Calculated properties

Formula & Space group & Case & Theory & Remark & Result \\
\hline
PbF$_2$(110)/CaHI(001) interface & - & - & r2SCAN+rVV10 with HSE06 band edges & this method missed its lab check & conduction offset (film less substrate) 0.76 eV \\
Bi6GeTe10 & R-3m & electrons & HSE06 + spin-orbit coupling & - & highest power factor over relaxation time (with a coefficient of at least 100 microvolt per K, 300 K) 2.8 ×10¹⁰ W/(m K² s); highest power factor over relaxation time (with a coefficient of at least 100 microvolt per K, 900 K) 12 ×10¹⁰ W/(m K² s) \\
Rb4ThMo4O16 & C2/c & O vacancy, site 8f at 0.18 0.29 0.08 & DFT-HSE06 & further charges may be stable & transition level below conduction band (+1/0) 1.22 eV \\
NbAs (niobium arsenide) & I4$_1$md & As and Nb on each other's sites, charge: 0 & DFT-r2SCAN & - & energy to exchange two nearby atoms 5.80 eV \\
Pm-3m Ti3AlN(100) on P-62m TaN(11-20) & - & - & r2SCAN+rVV10 & - & contact potential -1.24 eV \\
CuAlS$_2$(110) deposited on Si(110), lattice match 2 & - & - & r2SCAN+rVV10 & - & interface dipole -0.21 eV \\
BaSiB2Se6 & P1 & neutral Si vacancy, Si-rich & DFT-r2SCAN & ends as another defect, in which one B atom has moved into the empty site & defect formation energy 2.77 eV \\
rhombohedral AlLaO$_3$ & R$\bar{3}$c & aluminum monovacancy & DFT-r2SCAN & - & metastable transition level above valence band (0/-1) 0.36 eV; metastable transition level above valence band (-1/-2) 0.23 eV; metastable transition level above valence band (-2/-3) 0.35 eV \\
LiCuO (lithium copper oxide) & I4/mmm & - & DFT-r2SCAN & - & hole polaron mass 4.4 m_e \\
cubic Cl6 Pt1 Tl2 & Fm$\bar{3}$m & holes & HSE06 + spin-orbit coupling & - & highest power factor over relaxation time (300 K) 32 ×10¹⁰ W/(m K² s); highest power factor over relaxation time (600 K) 55 ×10¹⁰ W/(m K² s); highest power factor over relaxation time (900 K) 67 ×10¹⁰ W/(m K² s) \\
MgO$_7$S$_2$ & P$\bar{1}$ & at 300 K & DFT-r2SCAN & - & frequency below which heat is carried in 100 nm grains (90%) 202 cm-1 \\
2H-MoSe2 & P63/mmc & - & HSE06 + spin-orbit coupling & - & undoped conductivity over relaxation time (a, 600 K) 1.5e-05 ×10¹⁸ per Ω m s; undoped conductivity over relaxation time (c, 600 K) 1.4e-05 ×10¹⁸ per Ω m s \\
FK$_2$O$_{10}$ScSi$_4$ & I4/m & at 300 K & DFT-r2SCAN & - & four phonon percent of heat carrying phonons scattering 15; tunnelling percent of conductivity 36 \\
Rb$_5$InPb$_8$ intermetallic & R$\bar{3}$m & electrons & r2SCAN + spin-orbit coupling & The undoped crystal's own electrons and holes change the coefficient by 10 μV/K or more up to 10¹⁹ per cm³ at 600 K and up to 10²⁰ at 900 K, and the second set's often at heavier doping and lower temperature too. Those values hang on the gap, and on giving electrons and holes the same relaxation time. r2SCAN usually makes a gap too narrow. HSE06 gives these bands a gap of 0.50 eV & Seebeck coefficient at 900 K (doping 1e+18 per cm³) 0 μV/K \\
CaYPtZn intermetallic & Amm2 & - & DFT-r2SCAN & - & field gradient Vzz (Pt) 21.9 ×10²¹ V/m²; field gradient's asymmetry (Pt) 0.44 \\
Cu$_3$Ta$_7$O$_{19}$ (copper tantalum oxide) & P6$_3$/m & electrons & DFT-HSE06 & - & Seebeck coefficient at 300 K (doping 1e+18 per cm³) -560 μV/K; Seebeck coefficient at 300 K (doping 1e+19 per cm³) -363 μV/K; Seebeck coefficient at 300 K (doping 1e+20 per cm³) -177 μV/K; Seebeck coefficient at 300 K (doping 1e+21 per cm³) -42 μV/K \\